InHg2AgSe3S [No. 8] by LDA (remark: doubtful: it includes the strain energy of another functional's geometry) → ΔH_mix relative to AgHg2InS4 (I-42m) and AgHg2InSe4 (I-42m) 1.863 meV per atom
AgHg2InSeS3 [Cm] by HSE06 (remark: doubtful: it includes the strain energy of another functional's geometry) → ΔH_mix relative to AgHg2InS4 (I-42m) and AgHg2InSe4 (I-42m) 2.813 meV per atom